Simulation summary

amorphous SiO₂ with 4.1×10¹⁴ OH/cm², reaction [C4H11O2Si]* + Mo(CO)6 → [C4H11O2Si]Mo(CO)5* + CO at a full inhibitor layer of butyltrihydroxysilane (bound by Si(nBu)(OH)3 + H* → SiC4H11O2* + H2O; 2.8 per nm²), less one molecule per cell,, lateral cell area 1.45 nm², under 10 Pa of gas by transition-state theory on optB88-vdW//r²SCAN+rVV10 (remark: not checked against measurements; one patch of a glass that a learned potential made; the slab has a lower form; with estimated vibrations) → Arrhenius activation energy at 250 °C, relative to the adsorbed state 1.37 eV, log10[k(250 °C)/s⁻¹] for the adsorbed precursor state reacting -0.6, log10(k_rev/s⁻¹) at 250 °C 8.6, log10 of the reactive sticking coefficient at 250 °C -8.0